{"formula": "Ge1 Pd3 Sn2", "sg": "Pnma", "xc": "r2SCAN meta-GGA", "volume per atom [A^3/atom]": 18.4}
{"formula": "B1 Pd9 Zn3", "sg": "P-3m1", "xc": "r2SCAN meta-GGA", "net magnetization [μB per atom]": 0.00}
{"formula": "Au5 Zn1", "sg": "C2/m", "case": "(001) slab", "xc": "r2SCAN meta-GGA", "workfunction [eV]": 5.24}
{"formula": "Hf2 N2 Te1", "sg": "Immm", "xc": "r2SCAN meta-GGA", "compression modulus [GPa]": 123}
{"formula": "HfGa2Al", "sg": "I4/mmm", "xc": "r2SCAN meta-GGA", "calculated density [g/cm^3]": 8.57, "energy of cohesion [eV/atom]": 4.28, "DOS(E_F) [per eV per atom]": 0.261}
{"formula": "Al2 Y1", "sg": "I4_1/amd", "xc": "r2SCAN meta-GGA", "net magnetization [μB per atom]": 0.00}
{"formula": "Gd1 Hf1 O6 Ta1", "sg": "P2_1/c", "xc": "r2SCAN meta-GGA", "net magnetization [μB per atom]": 0.00}
{"formula": "Sc7Hf12TiMo4N24", "sg": "C2", "case": "interstitial H", "xc": "r2SCAN meta-GGA", "H binding energy (one added atom) [eV]": -1.71, "partial atomic volume of a single added H atom [Å^3]": 4.3, "net cell magnetic moment change ΔM for one added H atom [μ_B]": 0.73}